First-principles data

CrPt5 (space group Cmmm); PET-OMat-S (machine-learned potential) (remark: without LO-TO splitting); top zone-centre optical mode: 200 1/cm
Lu1 Sb1 Y1 (space group P4/nmm); PBEsol (remark: without LO-TO splitting); top zone-centre optical mode: 160 1/cm
Bi1 Na1 Se8 W2 (space group C2/m); PET-MAD-S 1.6 (machine-learned potential) (remark: without LO-TO splitting); top zone-centre optical mode: 297 1/cm
ScPtAgAl (space group F-43m); HSE06 (remark: without LO-TO splitting); top zone-centre optical mode: 261 1/cm
Cu1 Hg2 In1 S4 (space group Cm); PET-MAD-S 1.6 (machine-learned potential) (remark: without LO-TO splitting); top zone-centre optical mode: 316 1/cm
Ag7 In1 (space group Fm-3m); PBEsol (remark: without LO-TO splitting); top zone-centre optical mode: 174 1/cm
Al8 Hf1 (space group I4/mmm); PET-OMat-S (machine-learned potential) (remark: without LO-TO splitting); top zone-centre optical mode: 288 1/cm
Pt2 S2 Se4 Ti1 (space group P3m1); GFN1-xTB (tight binding) (remark: doubtful: it relaxed to a cell whose proportions differ from the given one's by over 8%; without LO-TO splitting); top zone-centre optical mode: 272 1/cm
Al1 Na1 O4 Si1 (space group I-4); SevenNet-0+D3(BJ) (machine-learned potential) (remark: without LO-TO splitting); top zone-centre optical mode: 946 1/cm
Bi1 La4 Te3 (space group Cmmm); PET-MAD-S 1.6 (machine-learned potential) (remark: without LO-TO splitting); top zone-centre optical mode: 132 1/cm
Co5 Fe2 (space group R-3m); SevenNet-0 (machine-learned potential) (remark: without LO-TO splitting); top zone-centre optical mode: 359 1/cm
urea phase IV (CH₄N₂O), P = 0.5 GPa; r2SCAN+D3(BJ) (remark: without LO-TO splitting); top zone-centre optical mode: 3596 1/cm